Computed values

Q: What does r2SCAN+rVV10 give for monoclinic TaZr₂Te₆ (C2/m)?
A: The wavelength (dip in reflectance) is 520 nm and the reflectance (dip in reflectance) is 26 %.

Task: estimate the DFT (r2SCAN) result for orthorhombic Al₆Mn₆La (Imm2).
Answer: energy of formation -0.3 eV per atom

Q: What does DFT (r2SCAN) give for MgPdPtGa (F-43m)?
A: The states at Fermi level with spin-orbit coupling is 0.39 per eV per atom.

Q: What does DFT (r2SCAN) give for Co3Sn4 (C2/m)?
A: The log moment slope with log volume is 2.02 and the hydrostatic bulk modulus is 97.4 GPa.

Q: What does DFT (r2SCAN) give for CaAu12In6 (R-3)?
A: The plasma frequency is 4.77 eV, the rms Fermi velocity is 7.52 ×10⁵ m/s, the resistivity times mean free path is 17.3 ×10⁻¹⁶ Ω m², the lowest plasma frequency is 4.45 eV, the highest plasma frequency is 5.34 eV and the resistivity times mean free path along best axis is 14.5 ×10⁻¹⁶ Ω m².

Task: estimate the DFT (r2SCAN) result for KTl3F6 (P21/c).
Answer: nearest neighbours (Tl–F) 2.17 Å and nearest neighbours (K–F) 2.60 Å

Task: estimate the DFT (r2SCAN) result for TiTe (I41md).
Answer: interband ε2 (3 eV) 13 and interband ε2 (5 eV) 10

Task: estimate the r2SCAN+rVV10 result for orthorhombic Tl₂TeS₃ (Pnma).
Answer: nearest neighbours (Te–S) 2.38 Å and nearest neighbours (Tl–S) 3.06 Å

Task: estimate the r2SCAN+rVV10 result for monoclinic UAcCs₂S₄ (P2/m).
Answer: electrons per atom (filled shells, Cs 5p) 5.9, band centre from the valence band top (filled shells, Cs 5p) -10.17 eV, electrons per atom (filled shells, Ac 6d) 1.8, electrons per atom (filled shells, Ac 5f) 0.4, band centre from the valence band top (filled shells, Ac 5f) -3.37 eV and electrons per atom (filled shells, U 6d) 1.9

Task: estimate the r2SCAN+rVV10 result for orthorhombic PaBiCl₂F₆ (Pmmn).
Answer: electrons per atom (filled shells, Bi 6s) 1.9, band centre from the valence band top (filled shells, Bi 6s) -8.29 eV, electrons per atom (filled shells, Bi 6p) 1.3, band centre from the valence band top (filled shells, Bi 6p) -2.96 eV, electrons per atom (filled shells, Pa 6d) 1.3 and band centre from the valence band top (filled shells, Pa 6d) -4.53 eV

Task: estimate the r2SCAN+rVV10 shifted to the HSE06 gap result for triclinic C₁₁H₁₂OS₂ (P1̄).
Answer: refractive index at 589 nm (nearly perpendicular to the bc plane) 1.72, refractive index at 589 nm (at 7° from b) 1.90 and refractive index at 589 nm (nearly perpendicular to the ab plane) 2.03

Task: estimate the DFT (r2SCAN) result for monoclinic Pd₆Mg₅Y (P2/m).
Answer: unscreened plasma energy of free electrons 5.70 eV, least unscreened plasma energy over polarisations 4.74 eV, lowest plasmon 11.62 eV, plasmonic quality −ε1/ε2 at 633 nm 0.91, sunlight absorbed by an opaque piece 28 % and daylight through a 10 nm film 38 %

Task: estimate the r2SCAN+rVV10 result for Cs5V2S6 (C2/c).
Answer: energy above hull 1 meV/atom, cohesive energy 3.87 eV/atom and density 3.39 g/cm³

Task: estimate the DFT (r2SCAN) result for hexagonal RhNi₃Ti₃ (P6₃/m).
Answer: quadrupole coupling size (Ni) 21.6 MHz, highest NQR line (Ni) 11.5 MHz, field gradient Vzz (Rh) -1.16 ×10²¹ V/m² and field gradient's asymmetry (Rh) 0.00

Task: estimate the r2SCAN+U+rVV10 shifted to the HSE06 gap result for monoclinic InMnSrCl₅ (C2/c).
Answer: refractive index at 589 nm (at 4° from c) 1.78, refractive index at 589 nm (nearly perpendicular to the bc plane) 1.81 and refractive index at 589 nm (along b) 1.83

Task: estimate the r2SCAN+rVV10 result for orthorhombic NbCs₅S₄Br₂ (Amm2).
Answer: nearest neighbours (Nb–S) 2.28 Å, nearest neighbours (Cs–S) 3.38 Å and nearest neighbours (Cs–Br) 3.51 Å

Q: What does DFT (r2SCAN) give for tetragonal Ir₈Cr (I4/mmm)?
A: The colour CIELAB (L*) is 88, the colour CIELAB (a*) is 0.00, the colour CIELAB (b*) is 0.00 and the colour CIELAB (C*) is 0.00.

Q: What does DFT (r2SCAN) give for Y3PdZn3Ge2 (P-62m)?
A: The reflectance (450 nm) is 50 %, the reflectance (550 nm) is 47 %, the reflectance (633 nm) is 49 % and the reflectance (650 nm) is 49 %.

Task: estimate the DFT (r2SCAN) result for orthorhombic Pd₄VTi (Pmmm).
Answer: net moment 0.0 μB per atom

Q: What does r2SCAN+rVV10 give for monoclinic UGa₂KCl₈ (P2/m)?
A: The sizes of spin moments (with spin-orbit coupling, U) is 1.02 μB.

Task: estimate the DFT (r2SCAN) result for FeAuZn (P4/nmm).
Answer: resistivity times mean free path along worst axis 50.1 ×10⁻¹⁶ Ω m²

Task: estimate the DFT (r2SCAN) result for LaPd2Bi (P63/mmc).
Answer: interband ε2 (3 eV) 13 and interband ε2 (5 eV) 9.5

Task: estimate the DFT (r2SCAN) result for LaNiRhSb2 (P4/nmm).
Answer: mean Bader charge (La) 1.56 e, mean Bader charge (Ni) -0.46 e, mean Bader charge (Rh) -0.69 e and mean Bader charge (Sb) -0.20 e

Task: estimate the DFT (r2SCAN) result for orthorhombic CuYCaS₃ (Pnma).
Answer: field gradient Vzz (Ca) 2.17 ×10²¹ V/m², field gradient's asymmetry (Ca) 0.42, quadrupole coupling size (Ca) 2.14 MHz, highest NQR line (Ca) 0.450 MHz, field gradient Vzz (Y) 0.38 ×10²¹ V/m² and field gradient's asymmetry (Y) 0.73